Task: estimate the DD-r2SCAN result for substitutional boron (B$_\text{Ge}$) in germanium (ground-state structure at each charge state q).
Answer: diagonal component of the isotropic elastic dipole tensor, P$_{11}$ = P$_{22}$ = P$_{33}$ (charge state -1, E$_F$ at VBM, positive for lattice expansion) -10.2 eV

Task: estimate the DD-r2SCAN result for a technetium interstitial (Tc$_\text{i}$) in silicon (ground-state structure at each charge state q).
Answer: diagonal component of the isotropic elastic dipole tensor, P$_{11}$ = P$_{22}$ = P$_{33}$ (charge state +1, E$_F$ at VBM, positive for lattice expansion) 1.3 eV